Computed values

* Ti₂InC (titanium indium carbide) (P6₃/mmc): r2SCAN meta-GGA highest phonon energy 81 meV
* BaAuGa intermetallic (P2₁3): r2SCAN meta-GGA highest phonon energy 25 meV
* BiSc3Te2 (I4/mmm): r2SCAN meta-GGA highest phonon energy 26 meV
* L12 SnNi₃: PBEsol with spin–orbit coupling highest phonon energy 34 meV
* B2 CdLu: r2SCAN meta-GGA highest phonon energy 16 meV
* LaNi2GeAs (P4/nmm): r2SCAN meta-GGA highest phonon energy 31 meV
* Ta₄C₃ (tantalum carbide) (R3m): r2SCAN meta-GGA highest phonon energy 88 meV
* Hf2RhAu3 (P4mm): r2SCAN meta-GGA highest phonon energy 23 meV
* Ca₃Ir₄Si₄ (calcium iridium silicide) (I4̄3m): PBEsol with spin–orbit coupling highest phonon energy 63 meV
* half-Heusler MgPdSb (F-43m): PBEsol with spin–orbit coupling highest phonon energy 29 meV
* Hf₂PdSb₃ (hafnium palladium antimonide) (P4̄m2): r2SCAN meta-GGA highest phonon energy 23 meV
* Ta2C (Pnnm): PBEsol with spin–orbit coupling highest phonon energy 92 meV